Q: What does r2SCAN give for a (211)-oriented Ga4SbSi3P3N12 surface (space group P-43n) (remark: may be polar)?
A: The surface energy is 2.18 J m-2.

Task: estimate the HSE06, on the structure from r²SCAN+rVV10 result for InTeSe (space group P21/c).
Answer: high-frequency dielectric constant (HSE06) 11.56

Task: estimate the HSE06 result for AlIr3Ge3 (space group P41212).
Answer: calculated min. direct gap 0.83 eV

Q: What does r²SCAN+U give for RuSnCrO6 (space group P42nm)?
A: The magnetization M is 0.00 Bohr magnetons per atom.

Q: What does r2SCAN give for MgK2P (space group P4/nmm)?
A: The modulus of rigidity is 8 GPa and the tensile modulus is 18 GPa.

Task: estimate the r2SCAN result for MnMgGe (space group P4/nmm).
Answer: bulk modulus B 67 GPa

Q: What does r²SCAN, for the best-conducting or the mean polarisation give for Mg2ZrIr (space group Fm-3m) (remark: above a zero of ε1 at 0.65 eV that is too damped to count)?
A: The lowest plasmon energy (best-conducting or mean polarization) is 8.81 eV.

Q: What does r2SCAN give for Sn23O44 (space group P2/m)?
A: The calculated VBM–CBM gap is 0.65 eV.

Task: estimate the r2SCAN result for Pd2Rh2Ba5Ge4H5F (space group I-4m2).
Answer: volume 21.0 Å³/atom

Q: What does HSE06 give for Nb3ScO6 (space group P-62m)?
A: The heat of formation is -2.82 eV atom⁻¹.

Q: What does r2SCAN give for Rh4ZrSc3AsTe3 (space group P-43m)?
A: The heat of formation is -1.15 eV atom⁻¹.

Q: What does r²SCAN+rVV10 give for SnIn3Ni4Ti4Li3 (space group R3m)?
A: The magnetization M is 0.00 Bohr magnetons per atom.